{"compound": "Si2CGe", "space_group": "P3m1", "method": "PW91", "DOS within ~0.2 eV of EF [states/eV per atom]": 0.244}
{"compound": "ZnCdHg8S10", "space_group": "C222", "method": "PET-MAD-S 1.6+D3(BJ) (machine-learned potential)", "atomic volume [Å³/atom]": 25}